{"formula": "ordered Ge₆.₅Si₀.₅C", "sg": "P1, no. 1", "case": "Pb replacing Ge (Pb_Ge) (site 2 of 13), 1 in 26", "xc": "PBEsol0", "remark": "doubtful", "computed largest energy gap near the Fermi level [eV]": 0.571, "computed E_gap (HOMO-LUMO) [eV]": 0.571}
{"formula": "beta-Si3N4", "sg": "P63/m", "xc": "HSE06", "computed largest energy gap near the Fermi level [eV]": 5.785, "computed E_gap (HOMO-LUMO) [eV]": 5.785, "experimental value": "Si3N4 (amorphous): band gap = 5.0 eV (approximate value)"}